First-principles data

CsZnI3 (space group C2/m), (110) surface plane, thickness t = 8.2 Å by PET-OMAD-S (machine-learned potential) => E_surf 0.1 J m⁻²
La4Cu2O (space group I4/mmm), (100) surface, 12.3 Å film by HISS (remark: doubtful: it includes the strain energy of another functional's geometry) => E_surf 0.9 J m⁻²
RhCo2Ni2Al5 (space group P4/mmm), (110) surface, 6.1 Å film by PBEsol => E_surf 2.1 J m⁻²
ScZrN2 (space group P4/mmm), (110) surface plane, thickness t = 6.8 Å by r2SCAN => E_surf 1.5 J m⁻²
argutite (GeO2), (100) surface plane, thickness t = 8.9 Å by PBEsol => E_surf 1.0 J m⁻²
Ti3Sb (space group I4/mcm), (101) surface plane, thickness t = 11.6 Å by HSE06 (remark: doubtful: it includes the strain energy of another functional's geometry) => E_surf 1.6 J m⁻²
HfSnS2 (space group R-3m), (11-20) surface plane, thickness t = 13.9 Å by r2SCAN => E_surf 0.7 J m⁻²
ScZrBi (space group P4/nmm), (100) surface, 10.6 Å film by r2SCAN => E_surf 1.3 J m⁻²
GdCuGa3 (space group I4mm), (100) surface plane, thickness t = 4.1 Å by HSE06 (remark: doubtful: it includes the strain energy of another functional's geometry) => E_surf 1.1 J m⁻²
Au2Cu8Si (space group C2/m), (100) surface plane, thickness t = 6.3 Å by r²SCAN+SOC (remark: doubtful: it includes the strain energy of another functional's geometry) => E_surf 1.5 J m⁻²
Sr4PbS5 (space group I4/m), (110) surface plane, thickness t = 6.7 Å by PET-OMat-S (machine-learned potential) => E_surf 0.6 J m⁻²
RbCuTe3 (space group C2/c), (001) surface plane, thickness t = 3.8 Å by HSE06 (remark: doubtful: it includes the strain energy of another functional's geometry) => E_surf 0.1 J m⁻²
ScPdCu (space group Cmcm), (100) surface plane, thickness t = 4.2 Å by MACE-MPA-0 (machine-learned potential) => E_surf 1.3 J m⁻²
Ba4Sr3Ca2 (space group C2/m), (110) surface plane, thickness t = 12.5 Å by PBEsol => E_surf 0.4 J m⁻²
TaCrAlC (space group P63mc), (10-10) surface plane, thickness t = 12.9 Å by PBEsol => E_surf 3.1 J m⁻²
MnAu2Zn (space group Fm-3m), (110) surface plane, thickness t = 8.9 Å by PBEsol => E_surf 1.2 J m⁻²
cubic Zr2C (space group Fd-3m), (001) surface, 4.7 Å film by PET-OMat-S (machine-learned potential) => E_surf 1.5 J m⁻²
NaLiBe2As2 (space group P-3m1), (11-20) surface plane, thickness t = 9.5 Å by HSE06 => E_surf 0.6 J m⁻²
Rh5Ni (space group P4/mmm), (110) surface plane, thickness t = 5.7 Å by SevenNet-l3i5 (machine-learned potential) => E_surf 1.9 J m⁻²
Y3Au5 (space group P-62m), (10-10) surface plane, thickness t = 6.3 Å by PET-OMat-S (machine-learned potential) => E_surf 1.1 J m⁻²
BaLaNi2As2 (space group P-3m1), (11-20) surface plane, thickness t = 8.2 Å by LDA (remark: doubtful: it includes the strain energy of another functional's geometry) => E_surf 1.2 J m⁻²
BaNi3 (space group R-3m), (11-20) surface plane, thickness t = 12.2 Å by BEEF-vdW (remark: doubtful: it includes the strain energy of another functional's geometry) => E_surf 1.1 J m⁻²
YScGa (space group P4/nmm), (100) surface plane, thickness t = 12.7 Å by r²SCAN+D3(BJ)+SOC (remark: doubtful: it includes the strain energy of another functional's geometry) => E_surf 1.4 J m⁻²
Fe4ZnGa (space group C2/m), (110) surface, 3.5 Å film by BEEF-vdW (remark: doubtful: it includes the strain energy of another functional's geometry) => E_surf 2.3 J m⁻²